Computed values

formula; symmetry; system; method; result
wurtzite BeO; -; +3% [11-20] uniaxial strain, lateral dimensions fixed; PBEsol; "mean distance to the nearest neighbour 1.655 Å; shortest distance from O to its first shell of neighbours 1.655 Å; longest distance from O to its first shell of neighbours 1.671 Å"
Nb₂MnFe; P4/mmm; same cell size and shape as V₂MnFe; PBEsol; "mean distance to the nearest neighbour 2.454 Å; mean distance from the Nb site to its 8 nearest neighbours 2.455 Å"
TiOCl; -; 2D slab, -2.4% equibiaxial in-plane strain; PBEsol; "mean distance to the nearest neighbour 2.093 Å; height between the outermost atoms 5.064 Å; shortest distance from Cl to its first shell of neighbours 2.380 Å; longest distance from Cl to its first shell of neighbours 2.380 Å"
In₂GaN₃; P3m1; +1.5% shear deformation between [1-100] and [0001]; LDA; "mean distance to the nearest neighbour 2.027 Å; shortest distance from In to its first shell of neighbours 2.099 Å; longest distance from In to its first shell of neighbours 2.157 Å"